Computed values

compound	symmetry	theory	remark	result
Ir₃B₂	No. 74	r2SCAN	metallic, and in good metals electrons carry most of the heat	bulk modulus divided by modulus of rigidity 2.89; longitudinal sound velocity 5.21 km/s; transverse wave speed c_T 2.54 km/s; average acoustic velocity 2.85 km/s; Debye characteristic temperature 373 K; glass limit of κ_lat 1.1 W/m·K
Rh3Te2	P21/m	r2SCAN	-	reflectance at 450 nm 54 %; reflectance at 550 nm 57 %; reflectance at 633 nm 59 %; reflectance at 650 nm 59 %
HfZr	P-6m2	r2SCAN	-	DOS at the Fermi level 0.68 per eV per atom
PaCm₄O₁₀	No. 139	r2SCAN	-	formation energy -3.37 eV atom⁻¹
La₃Al₂Si₂	No. 12	r2SCAN	-	La 5d electron count per atom (filled states) 2.2; occupied La 5d band centre relative to E_F -1.99 eV; La 4f electron count per atom (filled states) 0.1; occupied La 4f band centre relative to E_F -1.54 eV; Al 3p electron count per atom (filled states) 2.1; occupied Al 3p band centre relative to E_F -2.43 eV
Er(ClO₄)₃	No. 176	r2SCAN	-	bulk modulus B 36 GPa
Sr₄Ir₃C₅	No. 12	r2SCAN	-	elastic stiffness C11 120 GPa; elastic stiffness C12 40.4 GPa; elastic stiffness C13 90.6 GPa; elastic stiffness C22 183 GPa; elastic stiffness C23 47.0 GPa; elastic stiffness C33 105 GPa
Sc₄RhPd₂	No. 65	r2SCAN	-	plasma energy 4.00 eV; Fermi-surface rms average of v_F 4.44 ×10⁵ m/s; product of resistivity and mean free path 14.5 ×10⁻¹⁶ Ω m²; ω_p,min 2.86 eV; ħω_p (max) 4.76 eV; best-axis ρλ 11.2 ×10⁻¹⁶ Ω m²
CuZnPu2O8	Cmmm	r²SCAN+U	-	d_NN(Cu–O) 1.87 angstrom; d_NN(Pu–O) 1.87 angstrom; d_NN(Zn–O) 1.89 angstrom
Yb4Mn2Sn5	C2/m	r2SCAN	-	formation energy -0.59 eV atom⁻¹
Li₂TlSbCl₆	No. 148	r²SCAN+rVV10	-	Tl 6s electron count per atom (filled states) 2.0; VBM-referenced center of mass of the occupied Tl 6s partial DOS -3.78 eV; Tl 6p electron count per atom (filled states) 0.7; Sb 5s electron count per atom (filled states) 2.0; VBM-referenced center of mass of the occupied Sb 5s partial DOS -7.37 eV; Sb 5p electron count per atom (filled states) 1.9
Hg-1223 (Ba₂Ca₂Cu₃HgO₈)	-	r2SCAN	-	net magnetization 0.00 μ_B/atom